RPBE on r2SCAN geometries gives the recoil ejection of OH from the surface of a-HfO2, initially bare, after adding HF at 2.5 nm⁻² (center-of-mass impulse on OH along the outward normal, with its O atom 1.76 Å below the highest atom and 3 O-Hf bonds to the substrate, cell area 1.19 nm², T = 0 K) (remark: not checked against measurements; a learned potential made the glass) an energy cost of removing a neutral OH group with both fragment and surface held rigid of 5.64 eV. r2SCAN+rVV10 on r2SCAN geometries predicts that the recoil ejection of Br from the surface of initially clean Si(100)-p(2×2) (asymmetric dimers) with 8.5 Br/nm² added (Br recoil perpendicular to and away from the surface, outermost site, 1 Br–Si surface bond, cell area 1.18 nm², 0 K) (remark: the same calculation in r2SCAN missed its lab check on differences between elements' cohesive energies) has a ΔE for removal of neutral Br to infinity (all atoms frozen) of 3.69 eV.